Calculated properties

Calculations on a Hg atom occupying a Si lattice site in zinc-blende Si₀.₅Ge₀.₅ (an ordered alloy, charge 0, spin 1, about C3v symmetry, nucleus: Hg with 4 Ge at 2.49 to 2.59 Å, part of the defect, 2.59 Å from the atom with the most spin) with r2SCAN on HSE06 geometries (remark: the ground state is unsure; the isotropic part lacks core polarization) yield a ¹⁹⁹Hg isotropic hyperfine parameter a of -426 MHz and an anisotropic ¹⁹⁹Hg hyperfine constant b (A∥ = a + 2b) of -60.8 MHz.